DFT results

compound & symmetry & case & functional & remark & electron affinity [eV] \\
\hline
Sr3V2O8 & C2 & (100) surface, 8.7 Å film & r2SCAN meta-GGA & - & 2.6 \\
BaSr4O5 & C2/m, #12 & (010) facet, slab thickness = 3.7 Å & DFT-LDA & - & 0.4 \\
ScSiSe3 & - & sheet & HISS & - & 4.5 \\
TlHClBr & Cm & (010) surface, 7.5 Å film & HSE06 hybrid DFT & - & 2.4 \\
NbGaF6 & - & (001) film, slab thickness of about 13 Å, indexed in the ordered cell, F atoms nearest the surface replaced with Cl & DFT (PBEsol) & - & 4.4 \\
InPO4 & I-4, #82 & (100) facet, slab thickness = 5.2 Å & BEEF-vdW & - & 5.3 \\
Mg2Cd3Te5 & Imm2, #44 & (100) facet, slab thickness = 9.2 Å & DFT (PBEsol) & - & 3.7 \\
Cs2Tl3Cl5 & C2/m, #12 & (010) facet, slab thickness = 6.8 Å & DFT (PBEsol) & - & 1.9 \\
KHgSe & C2/m & (001) surface, 14.5 Å film & r2SCAN meta-GGA & - & 2.4 \\
Na3Sr3Sb2Bi & - & (10-10) film, slab thickness of about 14 Å, indexed in the ordered cell, Sr atoms nearest the surface replaced with Eu & HISS & - & 2.2 \\
Mo3Re2S10 & Cm, #8 & sheet, 1L & r2SCAN+D3(BJ) & - & 4.4 \\
LiUN2 & I41/amd, #141 & (001) facet, slab thickness = 11.0 Å & HSE06 hybrid DFT & doubtful & 1.5 \\